Calculated properties

## RhV (Pmma)
r2SCAN results
min. optical phonon freq. at Γ (imag. as negative): 30.09 cm⁻¹

## Cd8S6SeTe (R3m)
PET-OMat-S (machine-learned potential) results
min. optical phonon freq. at Γ (imag. as negative): 18.07 cm⁻¹
κl,avg (300 K): 4.180 W/m-K
in-plane (⊥ c) lattice thermal conductivity at 300 K: 4.581 W/m-K
c-axis component of the lattice thermal conductivity tensor at 300 K: 3.377 W/m-K
mean phonon thermal conductivity κph at 300 K, excluding phonon-isotope scattering: 4.277 W/m-K